DFT results

crystal & case & theory & remark & Al-H bond length in the transition state (breaking bond) [Å] & ν‡ (magnitude of the imaginary frequency, fixed slab) [cm^-1] & net charge on the adsorbate at the saddle point (Bader partitioning) [e] & ZPE(TS) − ZPE(reactant state) [eV] \\
\hline
*AlH(CH3)2I → *Al(CH3)2I + *H on theta-CuAl2(001) (Al-terminated) & - & rev-vdW-DF2 & - & 2.49 & 20 & -0.95 & -0.04 \\
the reaction AlH2(acac)* → AlH(acac)* + H* on Al/Sc-terminated Al3Sc(111) & acac: acetylacetonate & rev-vdW-DF2 & - & 1.96 & 119 & -1.85 & -0.04 \\
cleavage of hydrogen from surface-bound AlH3Cl, with AlH2Cl and H both staying adsorbed, on Al3Ti(110) terminated by aluminum & - & rev-vdW-DF2 & the saddle is mainly another motion than the bond's breaking & 2.31 & 72 & -1.86 & -0.05 \\